Simulation summary

Q: What does binary-encounter-Bethe (BEB) theory on Hartree-Fock orbitals with an ωB97M-V threshold give for gaseous SiH3(NEtMe) (name: (ethylmethylamino)silane) (remark: not checked against measurements)?
A: The total electron ionization cross section at 10 eV is 0.275 Å², the total electron ionization cross section at 12 eV is 0.615 Å², the total electron ionization cross section at 15 eV is 1.76 Å², the total electron ionization cross section at 20 eV is 4.92 Å², the total electron ionization cross section at 30 eV is 9.75 Å² and the total electron ionization cross section at 50 eV is 13.7 Å².

Task: estimate the binary-encounter-Bethe (BEB) theory on Hartree-Fock orbitals with an ωB97M-V threshold result for gaseous PH2 (name: phosphorus dihydride) (remark: not checked against measurements).
Answer: total electron ionization cross section at 10 eV 0.0336 Å², total electron ionization cross section at 12 eV 0.345 Å², total electron ionization cross section at 15 eV 1.11 Å², total electron ionization cross section at 20 eV 2.32 Å², total electron ionization cross section at 30 eV 3.77 Å² and total electron ionization cross section at 50 eV 4.62 Å²

Task: estimate the binary-encounter-Bethe (BEB) theory on Hartree-Fock orbitals with an ωB97M-V threshold result for gaseous GaCl(OiPr) (name: chloro(isopropoxo)gallium) (remark: not checked against measurements).
Answer: total electron ionization cross section at 10 eV 0.144 Å², total electron ionization cross section at 12 eV 0.354 Å², total electron ionization cross section at 15 eV 1.62 Å², total electron ionization cross section at 20 eV 4.85 Å², total electron ionization cross section at 30 eV 9.63 Å² and total electron ionization cross section at 50 eV 13.8 Å²

Q: What does binary-encounter-Bethe (BEB) theory on Hartree-Fock orbitals with an ωB97M-V threshold give for gaseous P(vinyl)3 (name: trivinylphosphine) (remark: not checked against measurements)?
A: The total electron ionization cross section at 10 eV is 0.449 Å², the total electron ionization cross section at 12 eV is 1.41 Å², the total electron ionization cross section at 15 eV is 3.44 Å², the total electron ionization cross section at 20 eV is 7.16 Å², the total electron ionization cross section at 30 eV is 12.7 Å² and the total electron ionization cross section at 50 eV is 17.1 Å².